| crystal | symmetry | functional | σ$_{abs}$/V for a small spherical nanoparticle in water at λ = 400–700 nm [μm²/μm³] | σ$_{abs}$/V for a small spherical nanoparticle in water at λ = 700–1350 nm [μm²/μm³] |
|---|---|---|---|---|
| orthorhombic RuAuAl$_2$ | Cmmm | r2SCAN meta-GGA | 19 | 6.6 |
| tetragonal Sr$_2$Zn$_3$Ga$_4$Al | P$\bar{4}$m2 | r2SCAN meta-GGA | 13 | 7.4 |